crystal, symmetry, case, functional, remark, result, measured
ordered CsTa₀.₅Nb₀.₅O₃, "R3m, rhombohedral", -, PBEsol, -, theoretical band gap 2.9 eV, -
MoPt2-type WPt₂, -, -0.75% uniaxial strain parallel to [100], SCAN+rVV10, -, volume 15 Å³/atom, -
ordered Sn₀.₇₅Ge₀.₂₅O₂, "R3̄, rhombohedral", -, MS2, -, formation energy -1.8 eV/atom, -
hcp argon, "P6₃/mmc, hexagonal", at a pressure of 2 GPa, HSE06+D3, doubtful: two programs disagree under rVV10; without LO-TO splitting, highest zone-center phonon frequency 116 cm-1, -
Ti4Cr, I4/m, +3% biaxial strain in the (001) plane, HSE06, -, lowest optical phonon at the zone centre (negative if imaginary) 118.7 cm⁻¹, -
CsKWO₂F₄, "Cm, monoclinic", -, r2SCAN+D3(BJ)-ATM, -, static dielectric constant 8, -
V₂CGa, "P6₃/mmc, hexagonal", -, HSE06, -, density of states within about 0.2 eV of the Fermi level 0.432 states/eV per atom, -
Sc₂LuAlO₆, "R3̄, rhombohedral", -, PET-OMat-S (machine-learned potential), -, bulk modulus 149 GPa, -
Ba₂HgCu, "R3m, rhombohedral", -, PBEsol, -, lowest optical phonon at the zone centre (negative if imaginary) 47.82 cm⁻¹, -
CdIn₂SiN₄, "I4̄2m, tetragonal", at a pressure of 15 GPa, PBEsol, -, volume 12 Å³/atom, -
caesium hexafluorotitanate, "P3̄m1, trigonal", in the Cs₂HfF₆ lattice, r²SCAN, doubtful: two programs disagree under PBEsol, birefringence (extraordinary less ordinary index) -0.030, -
W3Mo3Al2, R32, -, PBEsol+DMFT, -, theoretical band gap 0.0 eV, -
ScGaAlN₃, "Imm2, orthorhombic", -, LDA, without LO-TO splitting, highest zone-center phonon frequency 648 cm-1, -
Heusler FeCo₂Ge, -, +1.6% uniaxial strain parallel to [111], AM05+SOC, -, net magnetic moment 1.4 μB/atom, "unstrained FeCo2Ge (Heusler, Fm-3m): saturation moment per atom 1.48 μB"
LaBiCu₂O₂Te₂, "P4mm, tetragonal", -, PBEsol, -, volume 19 Å³/atom, -
Zn₆Ta₃VO₁₆, "Cm, monoclinic", -, r2SCAN+D3(BJ)-ATM, -, formation energy -2.3 eV/atom, -